DFT results

Formula, Space group, Theory, Remark, Theoretical density [g/cm3]
Cu2OF2, "Ibam, orthorhombic", r²SCAN, -, 5.47
NH4Li2Be2F7, "Pnma, orthorhombic", r²SCAN, -, 2.08
La2NiPt3Ge4 (lanthanum nickel platinum germanide), "P-4m2, tetragonal", r²SCAN, -, 10.6
tetragonal GdNbO4, -, r²SCAN, elastically unstable, 6.80
Cs2KYbF6, Fm-3m, r²SCAN, -, 4.77
intermetallic In2Ga6Sn, "P-3m1, trigonal", r²SCAN, elastically unstable, 6.58
Ba2Cu3F10 (barium copper fluoride), "C2/m, monoclinic", r²SCAN, -, 5.34
intermetallic SrCuSn3, "Cmcm, orthorhombic", r²SCAN, -, 6.46
intermetallic ZrTi5Mn4, "P4/mmm, tetragonal", r²SCAN, -, 6.11
Sc6AsO12, "R-3, rhombohedral", r²SCAN, -, 4.31
Mn3Sn, Fm-3m, r²SCAN, elastically unstable, 7.20
V3Se2S4, P3m1, r²SCAN+rVV10, -, 4.23